First-principles data

MnB2H8 (P-4n2, No. 118)
functional: r2SCAN + spin-orbit coupling
magnetocrystalline anisotropy energy per unit volume: -0.026 MJ/m³

PdPtGa2 (P21)
functional: DFT-r2SCAN
Pt-site V_zz: 1.28 ×10²¹ V/m²
EFG asymmetry parameter η at the Pt site: 0.63